| Crystal | Symmetry | System | Functional | Remark | Computed electronic band gap [eV] | measured |
|---|---|---|---|---|---|---|
| IrCu | C2/m | (100) surface, 10.7 Å film | HSE03 | - | 0.00 | - |
| Ga2AlAs3 | C2 | - | HSE03 | - | 1.58 | - |
| tetragonal ZnLiRbS2 | I-4m2, #119 | - | PBEsol | doubtful: it relaxed to a cell whose proportions differ from the given one's by over 8% | 2.51 | - |
| rhombohedral zirconium(IV) sulfide (ZrS2) | R-3m, #166 | nanosheet, 5L | HSE06+D3 | - | 1.85 | bulk ZrS2 (phase not stated): band gap = 1.7 eV (bulk) |
| orthorhombic Ir2HfSc | Cmmm, #65 | - | HSE03 | - | 0.00 | - |
| Cs4CrSe2S2 | C2 | - | r2SCAN | - | 1.14 | - |
| orthorhombic LaBaNSe | Pca21, #29 | - | HSE06 | - | 2.18 | - |
| MnCoPd2Ni8 | I4mm | - | r2SCAN | - | 0.00 | - |
| rhombohedral In4AuNi2 | R-3m, #166 | (10-11) slab, film thickness 7.2 Å | PBEsol | - | 0.00 | - |
| LaRhPdGa2 | P4/nmm | (100) surface, 4.3 Å film | r2SCAN | - | 0.00 | - |
| tetragonal Fe2MoTi3 | P4/mmm, #123 | - | r2SCAN | - | 0.00 | - |
| trigonal Pd2ScMg2 | P-3m1, #164 | - | HSE06 | - | 0.00 | - |
| TiBi | P4/nmm | sheet, 1 layer | r2SCAN | - | 0.00 | - |
| orthorhombic Bi2Co2TaSc | Pmn21, #31 | (100) slab, film thickness 8.6 Å | HSE06 | - | 0.66 | - |
| In3Al2P3Sb2 | Cm | - | HSEsol | - | 1.12 | - |
| tetragonal ZnTi | P4/mmm, #123 | (101) slab, film thickness 4.5 Å | HSE06 | - | 0.00 | - |